Calculations on the reaction Ge-Ge + NH3 → Ge-NH2 + H-Ge of one molecule with one Ge-Ge bond in amorphous-phase GeSe (for the bond with the lowest-energy transition state found) with rev-vdW-DF2 on r2SCAN+rVV10 geometries (remark: barely checked against measurements; a learned potential made the glass; probably about 0.2 eV too low, to judge by coupled cluster on molecules) yield a ΔE‡ relative to the molecule's lowest minimum beside the bond of 1.11 eV.

Calculations on the etch step (*N)SiF3 + HCl(g) → *NH + SiClF3(g) (HCl breaking the last Si-N back bond; once the site has reacted with 2 HF) on amorphous Si3N4 with 4.3 NH2 and 4.3 NH per nm² (at the Si that starts bonded to F at 1.57, F at 1.58, F at 1.59 and N at 1.68 Å, whose 1.68 Å bond breaks, 1.16 nm² cell) with HSE06-D3(BJ)//r2SCAN+rVV10 (remark: r2SCAN+rVV10 missed its lab check on barriers; a higher saddle may lie on the way; a proton is already shared or passed in the adsorbed state; its edge-sharing tetrahedra may be unusually reactive; one patch of a glass that a learned potential made; one site of one small amorphous model; the reference surface relaxed to a lower form; the surface is metastable, as it has a lower form) yield an activation energy from the adsorbed state of 3.30 eV.

Calculations on the reaction SnCl2(g) → SnCl2* (addition to dangling bonds; the Sn atom bridges the two sites) at the two atoms of one dimer (bare Ge and bare Ge) on otherwise H-passivated Ge(001)-2×1 surface (cell cross-section 2.56 nm² parallel to the surface) with RPBE//r2SCAN+rVV10 (remark: r2SCAN+rVV10 missed its lab check on barriers; a barrierless path may exist; a lower path may exist) yield an activation energy from the adsorbed state of 0.75 eV, a ΔE_TS with reactants at infinite separation as reference of -0.17 eV and a reverse barrier height E_b,rev of 0.16 eV.

Calculations on the reaction Si-H* + Ni(iPr-amd)2 → Si-Ni(iPr-amd)* + HiPr-amd (ligand exchange on a hydrogen-ended surface; iPr-amd = N,N'-diisopropylacetamidinato) on H-terminated Si(100)-(2×1) with one H per dimer atom (cell cross-section 1.18 nm² parallel to the surface) with HSE06-D3(BJ)//r2SCAN+rVV10 (remark: not checked against measurements; a lower path may exist; a spin crossing wasn't calculated; crowded by its periodic images) yield an activation energy from the adsorbed state of 0.74 eV, a ΔE_TS with reactants at infinite separation as reference of -0.32 eV and a reverse barrier height with respect to the products in their adsorbed state of 1.05 eV.

With HSE06-D3(BJ)//r2SCAN+rVV10 with a ωB97M-V cluster correction, we obtain for the etch step (*Si)GeF3 + HF(g) → *SiH + GeF4(g) (HF breaking the last Ge-Si back bond; once the site has reacted with 2 F2) on Si0.5Ge0.5(100)-(2×1), with one F on each dimer atom (at the Ge that starts bonded to F at 1.70, F at 1.76, F at 1.76, F at 2.27 and Si at 2.37 Å, whose 2.37 Å bond breaks, 1.22 nm² cell) (remark: r2SCAN+rVV10 missed its lab check on barriers; one random arrangement of the alloy) an activation energy from the adsorbed state of 2.17 eV, a saddle-point energy relative to the separated-reactant asymptote of 1.88 eV and a max(E_later − E_earlier) over all pairs of states on the reaction pathway, desorption included of 2.17 eV.

With r2SCAN+rVV10, we obtain for the ligand transfer Cl* + Hdmae → dmae* + HCl (dmae = 2-dimethylaminoethoxide), which hands dmae to a top Mg atom (originally bonded to 5 Cl) on (10-14) MgCl2 (simulation cell with a 1.56 nm² cross-section parallel to the surface) (remark: this method missed its lab check on barriers; a lower path may exist) an activation energy from the adsorbed state of 1.33 eV, a saddle-point energy relative to the separated reactants of -0.19 eV and an energy barrier of the back reaction from the adsorbed products of 0.52 eV.

Calculations on the reaction Ti-O + H2 → Ti-H + H-O of one molecule with one Ti-O bond in amorphous-phase SrTiO3 (for cleavage of one typical 1.99 Å bond between the Ti under attack (bound to 5 O) and the departing O (bound to 2 Ti and 2 Sr, at 86°, 97° and 101° to that bond)) with r2SCAN+rVV10 (remark: barely checked against measurements; a learned potential made the glass; other bonds change too; probably about 0.2 eV too low, to judge by coupled cluster on molecules; the search is unsure in glasses with a metal; reducing the cations instead may be far more favourable; includes the molecule's move from another atom, where it may react more easily) yield a ΔE‡ relative to the molecule's lowest minimum beside the bond of 1.26 eV.

With RPBE//r2SCAN+rVV10, we obtain for the reaction O-AlMeCl* + OH → O-AlCl(OH)* + Me (ligand's substitution by a radical; following O-H* + AlMe2Cl → O-AlMeCl* + CH4; the grafted Al is bonded to one O and one OH of the surface) on α-cristobalite SiO2(101) surface with a single-silanol density of 4.9 nm⁻² (cell cross-section 1.63 nm² parallel to the surface) (remark: not checked against measurements; a barrierless path may exist; the saddle may be that of another motion; the surface has already gained unpaired spins) an activation energy from the adsorbed state of 0.32 eV.

Calculations on the ligand transfer F* + SiCl2(CH3)2 → Cl* + SiFCl(CH3)2, which hands Cl to a top Ga atom (originally bonded to 3 N and 3 F) on GaN(0001), with three F for every four top Ga atoms (1.40 nm² cell) with HSE06-D3(BJ)//r2SCAN+rVV10 (remark: r2SCAN+rVV10 missed its lab check on barriers; a higher saddle may lie on the way; other bonds change too; the polar slab has an unscreened field) yield an activation energy from the adsorbed state of 0.66 eV, a saddle-point energy relative to the separated reactants of -1.10 eV, an energy barrier of the back reaction from the adsorbed products of 1.11 eV and a largest cumulative energy rise from any state to a later one on the reaction and desorption pathway of 1.43 eV.

With RPBE//r2SCAN+rVV10, we obtain for the reaction CCl4(g) → CCl3* + Cl* (dissociative adsorption; CCl3 goes to the P atom and Cl to the In atom) at the two atoms of one dimer (bare In and bare P) on clean InP(001)-2×4 with mixed dimers (2.77 nm² cell) (remark: r2SCAN+rVV10 missed its lab check on barriers) an activation energy from the adsorbed state of 0.22 eV, a ΔE_TS with reactants at infinite separation as reference of 0.34 eV, a reverse barrier height E_b,rev of 1.80 eV and an overall activation energy, largest rise from any state to a later one of 0.34 eV.

Calculations on the ligand transfer F* + SiHCl(CH3)2 → Cl* + SiHF(CH3)2, which hands Cl to the added Zn atom (originally bonded to 5 F) on ZnF2(110) plus one ZnF2 unit (simulation cell with a 1.65 nm² cross-section parallel to the surface) with r2SCAN+rVV10 (remark: this method missed its lab check on barriers) yield an activation energy from the adsorbed state of 0.50 eV, a saddle-point energy relative to the separated reactants of -0.58 eV and an energy barrier of the back reaction from the adsorbed products of 0.92 eV.

With PBE0-D3(BJ) on r2SCAN+rVV10 geometries, we obtain for the reaction Si-O + HF → Si-F + H-O of one molecule with one Si-O bond in amorphous-phase Y2Si2O7 (mean from a sample of 2 typical bonds) (remark: barely checked against measurements; a learned potential made the glass; probably about 0.2 eV too low, to judge by coupled cluster on molecules; the search is unsure in glasses with a metal; many such bonds gave no path; at some sites a higher saddle may lie on the way; at some sites it includes the molecule's move from another atom, where it may react more easily; at some sites the H passes by way of another atom) a ΔE‡ relative to the molecule's lowest minimum beside the bond of 1.34 eV.